Calculated properties

crystal & space group & system & method & remark & workfunction [eV] \\
\hline
CoHf5Ru4 & P4/mmm, tetragonal & (101) face, 9.4 Å thin film & HSE06 & doubtful & 3.53 \\
P4V & C2/m, monoclinic & (001) face, 14.6 Å thin film & r2SCAN & - & 5.38 \\
Zr4NbPd3 & P4/mmm & (110) surface, 12.0 Å film & HSEsol & - & 3.98 \\
Zn2Al3 & P-3m1 & (0001) surface, 11.5 Å film & r2SCAN & - & 3.95 \\
AsMn2Sb & P-6m2, hexagonal & (11-20) face, 5.6 Å thin film & HISS & - & 4.50 \\
Cr5Ir & P4/mmm, tetragonal & (110) face, 4.0 Å thin film & PBEsol+SOC & doubtful & 4.89 \\
NiSi & - & (001)-cut slab, thickness ≈ 8 Å, Pt substituted for the outermost Ni & r2SCAN & - & 4.80 \\
Au6RhZr2 & C2/m, monoclinic & (010) face, 7.7 Å thin film & r2SCAN & - & 4.50 \\
AlCr4 & I4/m, tetragonal & (110) face, 18.1 Å thin film & LDA & - & 4.17 \\
AuCoSn4 & - & (10-10)-cut slab, thickness ≈ 8 Å, indexed as {211} in the underlying cubic cell & PBEsol & - & 4.41 \\
BaSr2Mg2In2 & R-3m & (11-20) surface, 5.2 Å film & PBEsol & - & 2.79 \\
AuFe2Pd8 & C2/m, monoclinic & (110) face, 11.2 Å thin film & r2SCAN & - & 4.57 \\
CoGePt & P3m1, trigonal & (11-20) face, 4.0 Å thin film & PBEsol & - & 4.80 \\
BaGa2Si2 & Cmcm, orthorhombic & (100) face, 6.4 Å thin film & PBEsol & - & 3.74 \\
AgCu2GaSc4 & R-3m, rhombohedral & (10-10) face, 4.0 Å thin film & r²SCAN+D3(BJ) & - & 3.31 \\
Ga2IrSr2 & C2/m, monoclinic & (010) face, 6.5 Å thin film & PBEsol & - & 3.30 \\
La2YRhPd2Sn3 & - & (010) film, about 13 Å thick ({10-10} on the underlying hexagonal axes), with Lu for the outermost La & HISS & - & 3.48 \\
Sc6ZnBi2 & P-62m & (10-10) surface, 6.7 Å film & LDA & - & 3.67 \\
InLaZn2 & Pmma, orthorhombic & (001) face, 15.3 Å thin film & GAM & - & 3.33 \\
CrIr2Zn & P4/mmm, tetragonal & (110) face, 5.8 Å thin film & MS-B86bl & doubtful & 4.90 \\
CoIr3Ru & - & (001)-cut slab, slab thickness of about 10 Å, indexed in the ordered cell, Ir atoms nearest the surface replaced with Ni & LDA & - & 4.85 \\
MgSc5Ir4 & P4/mmm & (110) surface, 6.6 Å film & r²SCAN+D3(BJ) & - & 3.92 \\
InLaMgSr & P4mm, tetragonal & (110) face, 13.9 Å thin film & r²SCAN+SOC & - & 3.21 \\
CaMgCu & P21/c & (110) surface, 8.3 Å film & PBEsol & - & 2.95 \\